Calculations on a Co atom occupying a Ti lattice site (Co_Ti) in 1T-titanium disulphide (No. 164) (1 of 9 replaced) with vdW-DF-cx (remark: doubtful: it includes the strain energy of another functional's geometry) yield a ΔE_sub of 3.6 eV.
Calculations on an Al atom occupying a Ge lattice site (Al_Ge) (site 2 of 2) in monoclinic SnGe3O8 (No. 5) (1 of 6 replaced) with PET-OMat-S+D3(BJ) (machine-learned potential) (remark: doubtful: it relaxed to a cell whose proportions differ from the given one's by over 8%) yield a ΔE_sub of -1.0 eV.
With r2SCAN+D3(BJ)-ATM, we obtain for Ag substituting for Pd in Nb2Pd (P4/nmm) (1 in 8) a ΔE_sub of 1.1 eV.
With PBEsol, we obtain for a Ge atom occupying a B lattice site (Ge_B) in a sheet of AgBSe2 (1 of 8 replaced) a ΔE_sub of 0.5 eV.
Calculations on Te substituting for Cl in a sheet of ScOCl (1 in 8) with HSE06 yield a ΔE_sub of 3.2 eV.
Calculations on Ta substituting for Hf in MgHf2Ga9 (P4/mmm) (1 in 8) with PBEsol yield a ΔE_sub of 1.3 eV.
With r2SCAN+rVV10, we obtain for a Cl atom occupying a F lattice site (Cl_F) (5-fold site) in tetragonal Fr4TlF5 (No. 79) (1 of 15 replaced) a ΔE_sub of 1.8 eV.
Calculations on a Zn atom occupying a Ga lattice site (Zn_Ga) (site 3 of 7) in orthorhombic Mg3Ga13 (No. 38) (1 of 26 replaced) with WC (remark: doubtful: it includes the strain energy of another functional's geometry) yield a ΔE_sub of 0.1 eV.